Computed values

gas-phase ligand exchange Cu(P(CH3)3)(acac) + Zn(C2H5)2 → Cu(P(CH3)3)(C2H5) + Zn(C2H5)(acac), acac: acetylacetonate
functional: ωB97X-D3(BJ)
Cu-O distance (reacting bond in the first reactant): 1.99 Å
Cu-O Mayer bond order (reacting bond in the first reactant): 0.83
Hirshfeld charge on the Cu in the first reactant: 0.29 e
Zn-C distance (reacting bond in the second reactant): 1.96 Å
Zn-C Mayer bond order (reacting bond in the second reactant): 0.97
Hirshfeld charge on the Zn in the second reactant: 0.48 e